Calculated properties

## pristine Al(100), recoil ejection of Al from the surface, outward normal kick of 12.36 eV, Al site with 12 Al-Al bonds to the surface, 2.03 Å down from the uppermost atom, 1.27 nm² surface cell at 0 K, one trajectory
r²SCAN molecular dynamics results
atomic-sphere magnetic moment of the Al at t = 5.79 fs: 0.00 μ_B
atomic-sphere magnetic moment of the Al at t = 11.97 fs: 0.00 μ_B
atomic-sphere magnetic moment of the Al at t = 17.89 fs: 0.00 μ_B
atomic-sphere magnetic moment of the Al at t = 26.33 fs: 0.00 μ_B
atomic-sphere magnetic moment of the Al at t = 35.3 fs: 0.00 μ_B
atomic-sphere magnetic moment of the Al at t = 42.75 fs: 0.00 μ_B